Crystal, System, Theory, Remark, Highest filled level relative to the wurtzite film's (aligned at the anions) [eV], Lowest empty level relative to the wurtzite film's (aligned at the anions) [eV]
layered hexagonal (held flat) GaN, clamped to the wurtzite phase's (0001) plane at +2% biaxial strain, HSE06 on r²SCAN+rVV10 geometries, not checked against measurements, 0.36, 0.31